First-principles data

cobalt disilicide (space group Fm-3m, No. 225), cleavage along a (111) plane doped with Zr at Co sites, CaF2-type structure, coverage 2.05 Zr nm⁻² or 1 per 4 2D primitive cells, neutral supercell, fracture between atomic layers separated by 1.53 Å, both surfaces Si-terminated, reference with Zr already in the crystal by DFT-r2SCAN => Bader charge on Zr 1.27 e, shortest zirconium-silicon distance 2.575 angstrom, out-of-plane expansion at the sheet 0.20 angstrom
hydroxylated monoclinic ZrO2(001) surface (7.5 bridging OH/nm²), surface Zr atom (bonded to 6 O, and to N of the adsorbate; 1.0 Å below the adsorbate-free surface's top heavy atom) beside the adsorbed product of the step O-H* + Zr(NMe2)4 → O-Zr(NMe2)3* + HNMe2, adsorbed at an areal density of 0.93/nm² by r²SCAN on r²SCAN+rVV10 geometries (remark: the product may have lower forms) => Zr Bader charge (ground state) 2.64 e, Zr Bader charge (core-hole state, incl. hole charge) 2.66 e
hafnium zirconate (space group Pc, No. 7), Ta dopant on a Hf site neighboring an O-site vacancy (TaHf–VO), polar orthorhombic phase, Hf and Zr in alternate (001) planes, charge -1, on the O site with 2 Hf at 2.12 to 2.24 Å and 2 Zr at 2.15 to 2.26 Å, atom: Zr with 6 O at 2.06 to 2.27 Å, 2.1 Å from the defect by DFT-r2SCAN (remark: the vacancy's electrons may be shared out unevenly) => net Bader charge on Zr in the ground state 2.27 e, Bader charge difference Δq of Zr (defective minus pristine crystal) -0.40 e
an extra Zr atom in amorphous HfO2, charge +1, mean over cells' lowest sites by DFT-r2SCAN (remark: a learned potential made the glass; charge or spin leaves the guest in some cells) => Bader charge of Zr 2.10 e, net spin moment 1 μ_B